Computed values

Task: estimate the r2SCANh+SOC result for Al1 Ga1 Se1 Te2 (space group Cc).
Answer: ΔH_mix relative to GaAlSe₃ (Cc) and GaAlTe₃ (Cc) 2.331 meV/atom

Q: What does LDA give for Al2 Ga2 Se5 Te1 (space group P1)?
A: The ΔH_mix relative to GaAlSe₃ (Cc) and GaAlTe₃ (Cc) is 3.648 meV/atom.